Simulation summary

At the hybrid DFT (HSE06) level, Pt4Ag2Se3S3 (space group P3m1) shows an average volume per atom of 20.0 Å³ per atom.
At the N12 level, the Au-Ag compound Au7Ag3 (space group C2/m) shows an average volume per atom of 17.2 Å³ per atom.